DFT results

Rb<sub>6</sub>ScS<sub>4</sub> (P6<sub>3</sub>mc, No. 186) by r²SCAN+rVV10 => electric field gradient V<sub>zz</sub> at Sc -0.12 ×10²¹ V/m², quadrupole asymmetry parameter for scandium 0.00, Sc quadrupolar coupling constant C<sub>Q</sub> (absolute value) 0.644 MHz, highest-frequency Sc NQR line 0.138 MHz
CaIr<sub>2</sub>Al<sub>2</sub> (P4/mbm, No. 127) by r2SCAN => electric field gradient V<sub>zz</sub> at Ca 6.66 ×10²¹ V/m², quadrupole asymmetry parameter for calcium 0.00, Ca quadrupolar coupling constant C<sub>Q</sub> (absolute value) 6.57 MHz, highest-frequency Ca NQR line 1.41 MHz, electric field gradient V<sub>zz</sub> at Al -1.23 ×10²¹ V/m², quadrupole asymmetry parameter for aluminum 0.06
SrCrN<sub>2</sub> (P2<sub>1</sub>/c, No. 14) by r2SCAN => electric field gradient V<sub>zz</sub> at Sr -6.52 ×10²¹ V/m², quadrupole asymmetry parameter for strontium 0.42, Sr quadrupolar coupling constant C<sub>Q</sub> (absolute value) 48.1 MHz, highest-frequency Sr NQR line 7.90 MHz, electric field gradient V<sub>zz</sub> at Cr -2.93 ×10²¹ V/m², quadrupole asymmetry parameter for chromium 0.85
AgZr$_{2}$N (Cmcm) by r2SCAN => electric field gradient V<sub>zz</sub> at Ag 9.19 ×10²¹ V/m², quadrupole asymmetry parameter for silver 0.04, electric field gradient V<sub>zz</sub> at N -0.23 ×10²¹ V/m², quadrupole asymmetry parameter for nitrogen 0.25, N quadrupolar coupling constant C<sub>Q</sub> (absolute value) 0.116 MHz, highest-frequency N NQR line 0.094 MHz
RbCaFe<sub>2</sub>I<sub>8</sub> (P1, No. 1) by r²SCAN+U+rVV10 => electric field gradient V<sub>zz</sub> at Rb 0.41 ×10²¹ V/m², quadrupole asymmetry parameter for rubidium 0.74, Rb quadrupolar coupling constant C<sub>Q</sub> (absolute value) 1.33 MHz, highest-frequency Rb NQR line 0.724 MHz, electric field gradient V<sub>zz</sub> at Ca -0.21 ×10²¹ V/m², quadrupole asymmetry parameter for calcium 0.68
Ba<sub>3</sub>InCmS<sub>6</sub> (R-3c, No. 167) by r²SCAN+rVV10 => electric field gradient V<sub>zz</sub> at Ba 4.51 ×10²¹ V/m², quadrupole asymmetry parameter for barium 0.14, Ba quadrupolar coupling constant C<sub>Q</sub> (absolute value) 25.7 MHz, highest-frequency Ba NQR line 12.9 MHz, electric field gradient V<sub>zz</sub> at In -1.75 ×10²¹ V/m², quadrupole asymmetry parameter for indium 0.00
CsTlB<sub>2</sub>I<sub>8</sub> (R-3, No. 148) by r²SCAN+rVV10 => electric field gradient V<sub>zz</sub> at B -0.142 ×10²¹ V/m², quadrupole asymmetry parameter for boron 0.00, B quadrupolar coupling constant C<sub>Q</sub> (absolute value) 0.139 MHz, highest-frequency B NQR line 0.070 MHz
Yb<sub>2</sub>CoOsO<sub>6</sub> (P-1, No. 2) by r²SCAN+U => electric field gradient V<sub>zz</sub> at Co 9.68 ×10²¹ V/m², quadrupole asymmetry parameter for cobalt 0.37, Co quadrupolar coupling constant C<sub>Q</sub> (absolute value) 98.3 MHz, highest-frequency Co NQR line 20.8 MHz